A (111)-oriented surface of cubic PtCu3 in Pm-3m (10.6 Å film) was studied in r²SCAN, where its surface energy equals 1.60 J/m².
monoclinic InGaSe3 in Cc was studied in HSE06, where its computed band gap Eg equals 1.79 eV.
A (11-20)-oriented surface of hexagonal SrHSBr in P63mc (11.7 Å film) was studied in r²SCAN, where its slab thickness d between the centres of the outermost atoms equals 9.755 angstrom and its shortest interatomic distance d_min equals 1.343 angstrom.
A (001)-oriented surface of orthorhombic Ca2ZnO3 in Immm (14.5 Å film) was studied in HSE06, where its mean nearest-neighbour (NN) spacing equals 2.212 angstrom, its slab thickness d between the centres of the outermost atoms equals 12.72 angstrom and its shortest interatomic distance d_min equals 2.083 angstrom.
A (100)-oriented surface of tetragonal BaIrRhP2 in I-4m2 (5.9 Å film) was studied in HSE06, where its computed band gap Eg equals 0.00 eV.
A zinc substitutional on indium (site 2 of 2) in rhombohedral Gd3InO6 in R-3 (1 in 4) was studied in PBEsol, where its substitutional energy equals 2.56 eV.
A vanadium substitutional on titanium in cubic TiNbCo6 in Fm-3m (1 in 4) was studied in r²SCAN-L (remark: doubtful: it includes the strain energy of another functional's geometry), where its substitutional energy equals 0.40 eV.
A (010)-oriented surface of monoclinic La3Pd2Sn4 in C2/m (4.7 Å film) was studied in PBEsol, where its work function φ equals 3.05 eV.
A (100)-oriented surface of monoclinic In2Ga2S3Se3 in C2 (9.5 Å film) was studied in PBEsol, where its mean nearest-neighbour (NN) spacing equals 2.443 angstrom, its slab thickness d between the centres of the outermost atoms equals 7.933 angstrom and its shortest interatomic distance d_min equals 2.313 angstrom.
Within PBEsol, tetragonal BeCdSn2As4 in I-4 is found to have a bulk modulus of 60 GPa.
monoclinic Au2HgSiSTe3 in Cm was studied in HSE06, where its computed band gap Eg equals 0.77 eV.
A molybdenum substitutional on iron (next to 7 Fe, 3 Ni and 4 P) in triclinic Fe2NiP in P1 (1 in 16) was studied in vdW-DF2 (remark: doubtful: it includes the strain energy of another functional's geometry), where its substitutional energy equals 0.47 eV.
A phosphorus substitutional on sulfur in tetragonal FrNa2AsS4 in I-42m (1 in 16) was studied in PBEsol, where its total spin moment ms of the cell equals 1 μ_B and its maximum spin magnetic moment on a single atom equals 0.407 μ_B.
A neutral antimony monovacancy in tetragonal GaAl3Sb4 in I-42m (32-atom cell, from the pure elements) was studied in r²SCAN (remark: doubtful), where its defect formation energy equals 3.52 eV.
cubic MgFeIr2 in Fm-3m was studied in r²SCAN, where its near-Fermi-level density of states (DOS, window half-width ≈ 0.4 eV) equals 0.488 states/eV per atom, its spin polarization near the Fermi level equals 38.67 % and its maximum spin magnetic moment on a single atom equals 3.426 μ_B.
Within HSE12, a (100)-oriented surface of tetragonal Zr2PdAl2 in P4/mbm (19.4 Å film) (remark: doubtful: it includes the strain energy of another functional's geometry) is found to have a surface energy of 2.06 J/m².